Calculated properties

rhombohedral Y₈ZnP₃Te₄ in R-3m; PBEsol; density of states within about 0.4 eV of the Fermi level 0.441 states/eV per atom
monoclinic LaY₅As₆ in C2/m, neutral arsenic self-interstitial, calculated in a cell of 36 atoms; r2SCAN; density of states within about 0.4 eV of the Fermi level 0.135 states/eV per atom
Ru2Si in Pnma, Pd substituting for Ru (site 2 of 2), 1 in 16; HSE12s; density of states within about 0.4 eV of the Fermi level 0.469 states/eV per atom
monoclinic Ta₂PdSe₆ in C2/m; MS-B86bl; density of states within about 0.4 eV of the Fermi level 0.162 states/eV per atom